Calculated properties

GeBiSbS4 (space group I-4m2, no. 119) by PET-OMAD-S (machine-learned potential) → lowest zone-center optical phonon frequency (negative if imaginary) -163.7 cm^-1
FeNiGe2 (space group Pmc21, no. 26) by WC (remark: doubtful: it includes the strain energy of another functional's geometry) → enthalpy of formation -0.2 eV/atom
PtTe2 (space group Pa-3) by DFT (r2SCAN) (remark: doubtful) → polycrystalline longitudinal elastic wave velocity v_l 3.744 km s⁻¹, aggregate shear-wave velocity V_S 1.808 km s⁻¹, Debye temperature from elastic constants 208.3 K
LaLuO3 (space group C2/m) by DFT (r2SCAN) → cell parameter a 13.43 Å, length of lattice vector b 3.823 Å, unit cell dimension c 6.461 Å, calculated density 8.161 g/cm³, mean NN distance 2.265 Å, β (conventional cell) 117.4 degrees
Zr2Te2SeS (space group P3m1, no. 156) by r2SCAN+rVV10 (remark: doubtful: it includes the strain energy of another functional's geometry) → enthalpy of formation -1.4 eV/atom
InB2N3 (space group C2/m, no. 12) by PET-OMAD-S (machine-learned potential) (remark: doubtful: it includes the strain energy of another functional's geometry) → enthalpy of formation -0.4 eV/atom
MgZnO2 (space group Pmn21, no. 31) by rigid-ion Morse (force field) → mean atomic volume 12 Å3/atom
AgCu3Ni2Sn2 (space group Amm2, no. 38) by DFT (PBE) → electronic density of states near the Fermi level (within about 0.2 eV) 0.462 states/eV per atom